We ran SCAN on CrNZr [P4/nmm] and found that its formation energy is -1.23 eV atom⁻¹.